Calculated properties

Within PBEsol, the band of the symmetric N-H stretch of hydrogen-bonded NH2 bonded to two Si (one mode per cell) at the reacting site after the step N-MoCl4* + NH3 → N-MoCl3(NH2)* + HCl (earlier: MoCl5 binds at N-H and loses Cl as HCl; one surface proton had also moved) on (0001) face of beta-Si$_{3}$N$_{4}$ carrying 6.0 NH$_{2}$ sites and 6.0 NH sites per nm² (cell area 1.5 nm²) (remark: such values missed their lab check in r2SCAN+rVV10; the product may have lower forms) is found to have a harmonic vibrational frequency of 2709 cm-1.
SiCl2OCH(CH2N(CH3)2)(CH3) adsorbed on Si-terminated NiSi2(111) was studied in r2SCAN+rVV10//rev-vdW-DF2 (remark: the same calculation in rev-vdW-DF2 missed its lab check), where its formation energy (against CH4(g), NH3(g), H2O(g), SiH4(g), HCl(g) and H2(g)) equals 0.70 eV.
the gas-phase dissociative electron attachment e⁻ + MeNHNH2 → NHMe + NH2⁻ (parent molecule: methylhydrazine) was studied in CCSD(T)//ωB97X-D3(BJ) (remark: not checked against measurements), where its thermochemical threshold E$_{th}$(0 K) equals 1.93 eV.
the dissociation step *cyclo[CH(SiI$_{3}$)CHCHCHCH] → *C5H5 + *SiI$_{3}$ on TiSi$_{2}$(021) (C49 phase, Si-terminated, axes a < c < b) was studied in harmonic transition-state theory on RPBE//rev-vdW-DF2 (remark: the surface itself rearranges; an adsorbate has partly split), where its log10 of the reverse rate coefficient in s⁻¹ per surface site at 300 °C, for unit coverages of the reacting species equals 2.4.
a vacancy of O at the 180° domain wall on (100) in polar orthorhombic (Pca21) ZrO2 (with the tetragonal pattern reversed and the polar layers in register, charge +2, defect at (0.25, 0.75, 0.25) of the non-polar parent's cell, 3-fold O site, one defect per 51 Å² of wall) was studied in r2SCAN on r2SCAN+rVV10 geometries (remark: not checked against measurements; uncorrected for its images' field, which can attract the wall), where its magnitude of the defect energy difference between the two domains equals 0.000 eV.
Within r2SCAN+rVV10//rev-vdW-DF2, *CHCHCHCHCCHC → *CCHCHCHCCHC + *H over Ru(10-11) (remark: not checked against measurements) is found to have a reaction energy relative to isolated adsorbed species, without coadsorbate interactions of -0.80 eV.
Within r2SCAN+rVV10, wurtzite-structure AlN containing 25 at.% beryllium and 25 at.% titanium relative to total cations (relaxed lattice parameters and positions (zero stress), one Al$_{24}$Be$_{12}$Ti$_{12}$N$_{48}$ SQS, no configurational averaging) (remark: this method missed its lab check; linear only in small strains) is found to have a k_t² of 11.9 %.
Within RPBE//rev-vdW-DF2, CHC(ads) → CH(ads) + C(ads) on mixed-terminated (Al/Ir) IrAl(110) (remark: not checked against measurements) is found to have a reaction energy relative to isolated adsorbed species, without coadsorbate interactions of 1.08 eV.